Simulation summary

Crystal & Symmetry & Functional & Minimum Ni-P distance [angstrom] & d$_{min}$(P-P) [angstrom] \\
\hline
NiP$_{3}$ & Im-3, No. 204 & rev-vdW-DF2 & 2.282 & 2.243 \\